formula & case & functional & remark & result \\
\hline
F-terminated α-cristobalite SiO$_{2}$(101) (4.9 F nm⁻²) & etch step (*O)SiF3 + H2O(g) → *OH + SiF3(OH)(g) (H2O breaking the last Si-O back bond; once the site has reacted with 2 HF), 1.63 nm² cell & transition-state theory on RPBE//r²SCAN+rVV10 & r2SCAN+rVV10 missed its lab check on barriers & log10 of the rate of passage through the TS in s⁻¹ per free site from the gas-phase reactant at 1 Torr and 25 °C -18.2; log10 of the rate of passage through the TS in s⁻¹ per free site from the gas-phase reactant at 1 Torr and 250 °C -9.6; log10 of the rate of passage through the TS in s⁻¹ per free site from the gas-phase reactant at 1 Torr and 600 °C -4.9 \\
otherwise H-covered Si(110) & reaction Ge2H6(g) → GeH3* + GeH3* (dissociative adsorption) at two bonded surface atoms (bare Si and bare Si), 1.25 nm² cell & transition-state theory on r²SCAN+rVV10 & this method missed its lab check on barriers & log rate (base 10, s⁻¹ per free site) with the gas at 1 Torr as the initial state, at 400 °C 2.2; log rate (base 10, s⁻¹ per free site) with the gas at 1 Torr as the initial state, at 600 °C 2.1; log rate (base 10, s⁻¹ per free site) with the gas at 1 Torr as the initial state, at 800 °C 2.1; log rate (base 10, s⁻¹ per free site) with the gas at 1 Torr as the initial state, at 1000 °C 2.2; log k (base 10, s⁻¹) referenced to the adsorbed state, T = 400 °C 9.8; log k (base 10, s⁻¹) referenced to the adsorbed state, T = 600 °C 10.5 \\
H-passivated Si$_{0.5}$Ge$_{0.5}$(001)-2×1, except at the reaction site, pseudomorphic to Si with −2.0% in-plane strain & reaction SiH2Cl2(g) → SiH2Cl* + Cl* (dissociative adsorption) at the two atoms of one dimer (bare Ge and bare Ge), 2.36 nm² cell & transition-state theory on RPBE//r²SCAN+rVV10 & r2SCAN+rVV10 missed its lab check on barriers; one random arrangement of the alloy & log rate (base 10, s⁻¹ per free site) with the gas at 1 Torr as the initial state, at 400 °C -4.1; log rate (base 10, s⁻¹ per free site) with the gas at 1 Torr as the initial state, at 600 °C -2.8; log rate (base 10, s⁻¹ per free site) with the gas at 1 Torr as the initial state, at 800 °C -1.9; log rate (base 10, s⁻¹ per free site) with the gas at 1 Torr as the initial state, at 1000 °C -1.3 \\